Simulation summary

compound  system  functional  remark  result
chromium at the [1$\bar{1}$0] tilt Σ11 (113) symmetric coincidence-site-lattice grain boundary in FCC Rh  one solute atom per 0.84 nm²  DFT (PBEsol)  only its sign in r2SCAN was checked against measurements  Rice-Wang change in work of separation per solute atom, solute left in its as-cleaved position (negative if embrittling) 0.43 eV
interfacial Ag at coincident Mo(110)/3C-SiC(111) (Si-terminated)  one solute atom per 0.84 nm², matched at 6:5 surface cells, rotated by 19.5°, SiC strained by 2.3% and 0.2%  RPBE  the same calculation in r2SCAN missed its lab check; an idealized interface, with no sites tried inside the SiC  Rice-Wang embrittlement energy per solute atom, signed negative for embrittlers and positive for cohesion enhancers, solute ending up on the Mo fracture surface -1.18 eV
Mg solute at the Σ5(210)[001] STGB in fcc Al  one solute atom per 0.89 nm²  DFT (PBEsol)  only its sign in r2SCAN was checked against measurements  Rice-Wang ΔW$_{sep}$ per solute, most favorable free-surface site on either side of the fracture (< 0 embrittling) -0.06 eV
interstitial O at the (111) twin boundary in NiSi with the MnP structure  one solute atom per 1.14 nm²  r2SCAN meta-GGA  not checked against measurements; the cut leaves faces that lie above the crystal's plain ones  Rice-Wang ΔW$_{sep}$ per solute, most favorable free-surface site on either side of the fracture (< 0 embrittling) -1.78 eV; work of separation with solute minus that without, per area (solute at the most stable site of either fracture surface) -0.25 J/m²; free-surface segregation energy from its most stable form, which pushes one Ni off its site into an interstice, in bulk NiSi (negative if bound) (solute at its most stable site on either fracture surface) -3.75 eV
magnesium segregated at the Cu(111)∥W(110) coincidence interface  one solute atom per 1.11 nm², matched at 10:8 surface cells, rotated by 5.3°, W strained by -0.3% and -2.3%  r2SCAN meta-GGA  this method missed its lab check; an idealized interface, with no sites tried inside the W; the conductor would break within itself first  Rice-Wang embrittlement energy per solute atom, signed negative for embrittlers and positive for cohesion enhancers, solute ending up on the Cu fracture surface -0.51 eV; ΔW$_{sep}$ (solute on the Cu fracture surface) -0.07 J/m²
F at the Σ5 (001) twist grain boundary in fcc Cu  one solute atom per 0.64 nm²  DFT (PBEsol)  only its sign in r2SCAN was checked against measurements  Rice-Wang change in work of separation per solute atom, solute left in its as-cleaved position (negative if embrittling) -1.53 eV
Mn-for-Al substitution at the Σ7 (321)[$\bar{1}$11] STGB of CsCl-type NiAl  one solute atom per 0.92 nm²  RPBE  not checked against measurements  Rice-Wang ΔW$_{sep}$ per solute, most favorable free-surface site on either side of the fracture (< 0 embrittling) 0.19 eV
V segregant at the Ti-terminated Ru(0001)/TiN(111) coincidence interface  one solute atom per 1.01 nm², matched at 16:13 surface cells, rotated by 13.9°, TiN strained by 0.3% and 0.3%  RPBE  the same calculation in r2SCAN missed its lab check; an idealized interface, with no sites tried inside the TiN; the conductor would break within itself first  change in Griffith work of interfacial separation per solute atom (Rice-Wang, negative if embrittling), solute on the TiN fracture surface 1.69 eV
Si-site Sb substitution at the coincidence interface joining tetragonal MoSi$_2$(110) to Ru(0001)  one solute atom per 1.24 nm², matched at 7:19 surface cells, rotated by 4.2°, Ru strained by 1.6% and 1.3%  DFT (PBEsol)  the same calculation in r2SCAN missed its lab check; an idealized interface, with no sites tried inside the Ru; the conductor would break within itself first  change in Griffith work of interfacial separation per solute atom (Rice-Wang, negative if embrittling), solute on the MoSi$_2$ fracture surface -1.85 eV
H at the Ir/β-Si$_3$N$_4$ coincidence phase boundary, (111) plane of Ir against (0001) plane of β-Si$_3$N$_4$  one solute atom per 1.60 nm², matched at 25:3 surface cells, rotated by 30°, Si3N4 strained by 3.2% and 3.2%  RPBE  the same calculation in r2SCAN missed its lab check; an idealized interface, with no sites tried inside the Si3N4; the fracture surfaces are metastable  Rice-Wang embrittlement energy per solute atom, signed negative for embrittlers and positive for cohesion enhancers, solute ending up on the Ir fracture surface 0.40 eV
N interstitial at the (112)[1$\bar{1}$0] symmetric tilt GB in θ-CuAl$_2$  one solute atom per 0.83 nm²  RPBE  not checked against measurements; it's nearly two separate defects in one place; on the faces it's nearly two separate defects; the fracture surfaces are metastable; may depend strongly on the coverage  Rice-Wang ΔW$_{sep}$ per solute, most favorable free-surface site on either side of the fracture (< 0 embrittling) 0.01 eV
W substituting for Co at the coincidence interface of Si-terminated CoSi2(111) with Ru(0001)  one solute atom per 0.86 nm², matched at 7:13 surface cells, rotated by 5.2°, Ru strained by 2% and 2%  r2SCAN meta-GGA  this method missed its lab check; an idealized interface, with no sites tried inside the Ru; the conductor would break within itself first  change in Griffith work of interfacial separation per solute atom (Rice-Wang, negative if embrittling), solute on the CoSi$_2$ fracture surface 1.12 eV; solute-induced change in the work of separation per unit area, with the solute left on the CoSi$_2$ fracture surface 0.21 J/m²
Ru substituting for Al at the coincidence interface of Al3Sc(111) with N-terminated WC-type TaN(0001)  one solute atom per 0.87 nm², matched at 1:4 surface cells, rotated by 0°, TaN strained by -1.6% and -1.6%  RPBE  the same calculation in r2SCAN missed its lab check; an idealized interface, with no sites tried inside the TaN; the conductor would break within itself first; the fracture surfaces are metastable  change in Griffith work of interfacial separation per solute atom (Rice-Wang, negative if embrittling), solute on the Al$_3$Sc fracture surface 0.66 eV
Mn substituting for Al at the coincidence interface of Al-terminated θ-CuAl2(001) with Ti(0001)  one solute atom per 1.08 nm², matched at 3:15 surface cells, rotated by 15°, Ti strained by 0.1% and -3.6%  RPBE  the same calculation in r2SCAN missed its lab check; an idealized interface, with no sites tried inside the Ti; the partner has distorted; the interface was relaxed in a higher electronic state; the conductor would break within itself first; the fracture surfaces are metastable  change in Griffith work of interfacial separation per solute atom (Rice-Wang, negative if embrittling), solute on the CuAl$_2$ fracture surface 0.08 eV
Ag at the coherent Ir(111)/Ru(0001) interface  one solute atom per 0.77 nm², matched at 1:1 surface cells, rotated by 0°, Ru strained by 0.5% and 0.5%  r2SCAN meta-GGA  this method missed its lab check; an idealized interface, with no sites tried inside the Ru; the conductor would break within itself first  Rice-Wang embrittlement energy per solute atom, signed negative for embrittlers and positive for cohesion enhancers, solute ending up on the Ru fracture surface -1.31 eV; ΔW$_{sep}$ (solute on the Ru fracture surface) -0.27 J/m²
Pd at the symmetric [1$\bar{1}$00] tilt grain boundary with (11$\bar{2}$1) boundary plane in hcp Ru  one solute atom per 0.84 nm²  DFT (PBEsol)  only its sign in r2SCAN was checked against measurements  Rice-Wang ΔW$_{sep}$ per solute, most favorable free-surface site on either side of the fracture (< 0 embrittling) -1.10 eV
Ni substituting for Sc at the Σ3 (112)[1-10] symmetric tilt grain boundary in L12 Al3Sc  one solute atom per 1.64 nm²  RPBE  not checked against measurements; the cut leaves faces that lie above the crystal's plain ones  Rice-Wang ΔW$_{sep}$ per solute, most favorable free-surface site on either side of the fracture (< 0 embrittling) -0.82 eV
Pb at the Cu/β-Si$_3$N$_4$ coincidence phase boundary, (111) plane of Cu against (0001) plane of β-Si$_3$N$_4$  one solute atom per 0.50 nm², matched at 9:1 surface cells, rotated by 0°, Si3N4 strained by -0.3% and -0.3%  r2SCAN meta-GGA  this method missed its lab check; an idealized interface, with no sites tried inside the Si3N4; the conductor would break within itself first; the fracture surfaces are metastable; includes a transfer of charge that parted faces wouldn't have  change in Griffith work of interfacial separation per solute atom (Rice-Wang, negative if embrittling), solute on the Si$_3$N$_4$ fracture surface -1.67 eV; solute-induced change in the work of separation per unit area, with the solute left on the Si$_3$N$_4$ fracture surface -0.54 J/m²
P substituting for Si at the coincidence interface of C54 TiSi$_2$(001) with Ta-terminated WC-type TaN(0001)  one solute atom per 1.38 nm², matched at 7:19 surface cells, rotated by 4.2°, TaN strained by -1.2% and -1.8%, with a the shortest axis and c the longest  r2SCAN meta-GGA  this method missed its lab check; an idealized interface, with no sites tried inside the TaN; the host has moments that may be an artifact; the conductor would break within itself first  change in Griffith work of interfacial separation per solute atom (Rice-Wang, negative if embrittling), solute on the TaN fracture surface -0.88 eV; solute-induced change in the work of separation per unit area, with the solute left on the TaN fracture surface -0.10 J/m²
fluorine segregated at the Cu(111)∥Ti(0001) coincidence interface  one solute atom per 0.66 nm², matched at 4:3 surface cells, rotated by 30°, Ti strained by -0.6% and -0.6%  r2SCAN meta-GGA  this method missed its lab check; an idealized interface, with no sites tried inside the Ti; the conductor would break within itself first  Rice-Wang embrittlement energy per solute atom, signed negative for embrittlers and positive for cohesion enhancers, solute ending up on the Cu fracture surface 0.00 eV; ΔW$_{sep}$ (solute on the Cu fracture surface) 0.00 J/m²
palladium at the coincidence-lattice interface of iridium (111) with the titanium-terminated (111) face of TiN  one solute atom per 1.02 nm², matched at 16:13 surface cells, rotated by 13.9°, TiN strained by 0.8% and 0.8%  r2SCAN meta-GGA  this method missed its lab check; an idealized interface, with no sites tried inside the TiN; the conductor would break within itself first  change in Griffith work of interfacial separation per solute atom (Rice-Wang, negative if embrittling), solute on the TiN fracture surface -0.88 eV; solute-induced change in the work of separation per unit area, with the solute left on the TiN fracture surface -0.14 J/m²
interstitial B at the coincidence interface of Si-terminated CoSi2(111) with bcc Ta(110)  one solute atom per 1.22 nm², matched at 5:8 surface cells, rotated by 24.7°, Ta strained by 0.5% and -1.5%  r2SCAN meta-GGA  this method missed its lab check; an idealized interface, with no sites tried inside the Ta; it's nearly two separate defects in one place; on the faces it's nearly two separate defects; the conductor would break within itself first  change in Griffith work of interfacial separation per solute atom (Rice-Wang, negative if embrittling), solute on the CoSi$_2$ fracture surface -0.09 eV; solute-induced change in the work of separation per unit area, with the solute left on the CoSi$_2$ fracture surface -0.01 J/m²
Al in place of Si at the CSL interface of tetragonal MoSi$_2$(110) with β-Si$_3$N$_4$(0001)  one solute atom per 0.53 nm², matched at 3:1 surface cells, rotated by 29.9°, Si3N4 strained by 3.1% and 2.8%  DFT (PBEsol)  the same calculation in r2SCAN missed its lab check; an idealized interface, with no sites tried inside the Si3N4; the fracture surfaces are metastable  change in Griffith work of interfacial separation per solute atom (Rice-Wang, negative if embrittling), solute on the MoSi$_2$ fracture surface -0.17 eV
interstitial F at the coincidence interface of tetragonal MoSi2(110) with N-terminated wurtzite AlN(000-1)  one solute atom per 0.71 nm², matched at 4:9 surface cells, rotated by 0.1°, AlN strained by -2.8% and -3.1%  RPBE  the same calculation in r2SCAN missed its lab check; an idealized interface, with no sites tried inside the AlN; a lower, rearranged form isn't counted; a lower, rearranged form on a fracture surface isn't counted; the conductor would break within itself first; the fracture surfaces are metastable  change in Griffith work of interfacial separation per solute atom (Rice-Wang, negative if embrittling), solute on the MoSi$_2$ fracture surface -1.24 eV
Rh-site Nb at the [1$\bar{1}$0] symmetric tilt Σ3 (111) grain boundary in CsCl-type RhAl  one solute atom per 0.61 nm²  r2SCAN meta-GGA  not checked against measurements; the fracture surfaces are metastable  Rice-Wang change in work of separation per solute atom, solute left in its as-cleaved position (negative if embrittling) 0.29 eV; change in the Griffith work of interfacial separation due to the solute (solute left at the site where cleavage finds it) 0.08 J/m²; solute segregation energy to the free surface of RhAl, substitutional bulk reference, no migration to another surface site after cleavage (negative favours segregation) -1.33 eV
Mn substituting for Co at the coincidence interface of Si-terminated CoSi2(111) with N-terminated wurtzite AlN(000-1)  one solute atom per 1.10 nm², matched at 9:13 surface cells, rotated by 13.9°, AlN strained by 0.7% and 0.7%  RPBE  the same calculation in r2SCAN missed its lab check; an idealized interface, with no sites tried inside the AlN; the conductor would break within itself first; includes a transfer of charge that parted faces wouldn't have  change in Griffith work of interfacial separation per solute atom (Rice-Wang, negative if embrittling), solute on the AlN fracture surface -0.60 eV
Mo(110)/bcc-Ta(110) (coincidence interface, interfacial solute: Sb)  one solute atom per 0.63 nm², matched at 9:8 surface cells, rotated by 19.5°, Ta strained by 1.1% and 1.1%  r2SCAN meta-GGA  this method missed its lab check; an idealized interface, with no sites tried inside the Ta; an atom of the conductor has entered the other material  Rice-Wang embrittlement energy per solute atom, signed negative for embrittlers and positive for cohesion enhancers, solute ending up on the Mo fracture surface -3.46 eV; ΔW$_{sep}$ (solute on the Mo fracture surface) -0.88 J/m²
Ni at the coincidence interface of Cu(111) with Ta-terminated trigonal Ta2N(0001)  one solute atom per 0.72 nm², matched at 13:9 surface cells, rotated by 13.9°, Ta2N strained by -1.2% and -1.2%  r2SCAN meta-GGA  this method missed its lab check; an idealized interface, with no sites tried inside the Ta2N; the conductor would break within itself first  change in Griffith work of interfacial separation per solute atom (Rice-Wang, negative if embrittling), solute on the Ta$_2$N fracture surface 0.14 eV; solute-induced change in the work of separation per unit area, with the solute left on the Ta$_2$N fracture surface 0.03 J/m²
gallium at the [1$\bar{1}$0] tilt Σ3 (111) symmetric coincidence-site-lattice grain boundary in BCC Mo  one solute atom per 0.69 nm²  DFT (PBEsol)  only its sign in r2SCAN was checked against measurements  Rice-Wang ΔW$_{sep}$ per solute, most favorable free-surface site on either side of the fracture (< 0 embrittling) -0.83 eV
Sn at the coincidence boundary between Cu (001) and TiN (001)  one solute atom per 0.83 nm², matched at 13:9 surface cells, rotated by 33.7°, TiN strained by 1.5% and 1.5%  r2SCAN meta-GGA  this method missed its lab check; an idealized interface, with no sites tried inside the TiN  change in Griffith work of interfacial separation per solute atom (Rice-Wang, negative if embrittling), solute on the TiN fracture surface 0.80 eV; solute-induced change in the work of separation per unit area, with the solute left on the TiN fracture surface 0.15 J/m²
Mg substituted on the Co sublattice at the Si-terminated CoSi$_2$(111) ‖ β-Si$_3$N$_4$(0001) coincidence interface  one solute atom per 0.49 nm², matched at 4:1 surface cells, rotated by 0°, Si3N4 strained by -1.2% and -1.2%  RPBE  the same calculation in r2SCAN missed its lab check; an idealized interface, with no sites tried inside the Si3N4; depends on the coverage, as the cell is narrow; the fracture surfaces are metastable; includes a transfer of charge that parted faces wouldn't have  change in Griffith work of interfacial separation per solute atom (Rice-Wang, negative if embrittling), solute on the Si$_3$N$_4$ fracture surface -1.05 eV
Ta on the Si site at the (131) twin boundary in C54 TiSi$_2$  one solute atom per 0.73 nm², with a the shortest axis and c the longest  DFT (PBEsol)  not checked against measurements  Rice-Wang ΔW$_{sep}$ per solute, most favorable free-surface site on either side of the fracture (< 0 embrittling) -0.01 eV